Simulation summary

Task: estimate the r2SCAN molecular dynamics result for the recoil ejection of Al(OH) from the surface of hydroxylated α-Al2O3(0001), with 5.1 terminal OH and 5.1 bridging OH per nm² (kick along the outward normal to the group Al(OH) as a whole, which has 3 Al-O bonds to the surface and whose Al lies 2.31 Å below the highest atom, 1.37 nm² cell at 0 K, one trajectory after a recoil of 14.98 eV).
Answer: upward displacement of the Al(OH) after 108.79 fs 3.50 angstrom